Crystal, Symmetry, System, Method, Result
LaRh2P, Cmcm, -, r²SCAN, C_abs/V of a small sphere in water (400–700 nm) 13 μm²/μm³; C_abs/V of a small sphere in water (700–1350 nm) 5.1 μm²/μm³
MgV4O10, "Pm, No. 6", -, r2SCAN+U, spacing between the uppermost valence band and the next one of like spin 0.10 eV
ordered Cs0.5Li3.5P2O7, "P-1, No. 2", -, r²SCAN, per-atom electron population of the occupied Cs(5p) states 6.0; occupied Cs 5p band centre relative to the VBM -5.91 eV; per-atom electron population of the occupied P(3p) states 1.1; occupied P 3p band centre relative to the VBM -4.77 eV; per-atom electron population of the occupied O(2p) states 5.1; occupied O 2p band centre relative to the VBM -2.44 eV
HfCo2Ir, P4/mmm, -, r²SCAN, per-atom electron population of the occupied Hf(5d) states 3.2; EF-referenced center of mass of the occupied Hf 5d partial DOS -3.23 eV; per-atom electron population of the occupied Co(3d) states 7.8; EF-referenced center of mass of the occupied Co 3d partial DOS -2.09 eV; per-atom electron population of the occupied Ir(5d) states 8.1; EF-referenced center of mass of the occupied Ir 5d partial DOS -3.08 eV
BiVS2, P-1, -, r²SCAN, logarithmic derivative of the magnetic moment with respect to volume 0.67; inverse volume compressibility 59.0 GPa
NaMn(SeO4)2, "C2/m, No. 12", -, r2SCAN shifted to the HSE06 gap, refractive index n (λ → ∞) 1.80; high-frequency dielectric constant 3.24; refractive index at a wavelength of 589 nm 1.84; long-wavelength birefringence 0.053; optical anisotropy Δn (589 nm) 0.061; Abbe number (νd) 27
C8H8AgF3N4O3S, "P-1, No. 2", -, r²SCAN, r2SCAN-calculated gap in the absence of spin-orbit effects 2.51 eV
Pt3GaSi2, P21/m, -, r²SCAN, per-atom electron population of the occupied Pt(5d) states 9.0; EF-referenced center of mass of the occupied Pt 5d partial DOS -4.31 eV; per-atom electron population of the occupied Ga(4s) states 1.2; EF-referenced center of mass of the occupied Ga 4s partial DOS -7.02 eV; per-atom electron population of the occupied Ga(4p) states 2.1; EF-referenced center of mass of the occupied Ga 4p partial DOS -4.41 eV
Ca2NiRhGa, "Imm2, No. 44", -, r²SCAN, C_abs/V of a small sphere in water (400–700 nm) 20 μm²/μm³; C_abs/V of a small sphere in water (700–1350 nm) 7.3 μm²/μm³
K2BiAuCl6, "P1, No. 1", -, r2SCAN+rVV10, electron DOS effective mass 2.3 m_0; NC (300 K) 9e+19 cm⁻³; energy of the next conduction band above the lowest one 0.49 eV; hole mass 2.4 m_0; density of states effective mass of holes 5.4 m_0; effective density of states in the valence band at room temperature 3.1e+20 cm⁻³
Ba7Fe6S14, "C2/c, No. 15", -, HSE06, computed electronic band gap 2.50 eV
Ca2SbAt, "R-3m, No. 166", 121Sb Mössbauer spectrum, r2SCAN+rVV10, antimony isomer shift referenced to InSb 1.64 mm/s; nuclear quadrupole coupling constant of antimony -1.97 mm/s; EFG tensor eigenvalue Vzz for Sb 4.49 ×10²¹ V/m²; asymmetry parameter of the electric field gradient at Sb 0.00
LaPt2In2, "P21/m, No. 11", -, r²SCAN, computed band gap in the presence of spin-orbit coupling 0.00 eV
Ba2Au3ZnGa4, "P-4m2, No. 115", -, r²SCAN, EFG tensor eigenvalue Vzz for Ba 3.24 ×10²¹ V/m²; asymmetry parameter of the electric field gradient at Ba 0.12; magnitude of e²qQ/h at the Ba site 18.5 MHz; maximum barium nuclear quadrupole resonance (NQR) frequency 9.28 MHz; EFG tensor eigenvalue Vzz for Zn -1.05 ×10²¹ V/m²; asymmetry parameter of the electric field gradient at Zn 0.00
La3Al2Ge4, "C2/m, No. 12", -, r²SCAN, "ħω_p (intraband, unscreened) 3.09 eV; lowest principal unscreened plasma frequency 2.68 eV; lowest bulk plasmon energy 14.03 eV; total solar absorptance of an opaque surface 45 %; visible light transmittance of a 10 nm film 24 %; width of the hyperbolic frequency range 0.00 eV"
BaYMg6, "P-6m2, No. 187", -, r²SCAN, ρλ along the worst axis 22.3 ×10⁻¹⁶ Ω m²
LaSc2Au4Al, "R-3m, No. 166", -, r²SCAN, C_abs/V of a small sphere in water (400–700 nm) 25 μm²/μm³; C_abs/V of a small sphere in water (700–1350 nm) 3.9 μm²/μm³
V5CrGe2, "P-4m2, No. 115", -, r²SCAN, per-atom electron population of the occupied V(3d) states 4.0; EF-referenced center of mass of the occupied V 3d partial DOS -1.56 eV; per-atom electron population of the occupied Cr(3d) states 5.2; EF-referenced center of mass of the occupied Cr 3d partial DOS -1.78 eV; per-atom electron population of the occupied Ge(4s) states 1.3; EF-referenced center of mass of the occupied Ge 4s partial DOS -9.68 eV
YPt2Zn4, "P42/mnm, No. 136", -, r²SCAN, dNN(Pt–Zn) 2.55 angstrom; dNN(Y–Pt) 2.99 angstrom
La2YZnS5, "Cmc21, No. 36", -, r²SCAN, dNN(Zn–S) 2.27 angstrom; dNN(Y–S) 2.69 angstrom; dNN(La–S) 2.97 angstrom
GdNi2Ga3, P6/mmm, -, r²SCAN, color coordinate L* 73; CIELAB a* 5; CIELAB yellow-blue coordinate b* 1; CIELAB chroma C* 5
TlHP2O7, "P21/c, No. 14", -, r²SCAN, computed SOC-corrected minimum direct gap 2.72 eV
Ba2NiSbN, P4/mmm, -, r2SCAN+rVV10, computed electronic band gap 0.00 eV
Ba2CuGa3, "Pmm2, No. 25", -, r²SCAN, plasma frequency 3.29 eV; root mean square (RMS) electron velocity on the Fermi surface 4.81 ×10⁵ m/s; ρλ 25.6 ×10⁻¹⁶ Ω m²; smallest intraband plasma frequency 1.69 eV; highest plasma frequency ωp in any direction 3.91 eV; electrical resistivity times electron mean free path (ρ·λ) for transport along the best axis 19.9 ×10⁻¹⁶ Ω m²